Computed values

Calculations on bismuth chromium indium oxide (Bi2CrInO6) in R3, rhombohedral with PBEsol yield a Debye temperature from elastic constants of 331.6 K.
With PET-MAD-S 1.6 (machine-learned potential), we obtain for CaV2O6 in C2/m (-3% biaxial strain in the (001) plane) an energy relative to the unstrained structure of 7.043 meV/atom and an average in-plane normal stress (+ tensile, − compressive) of -2.494 GPa.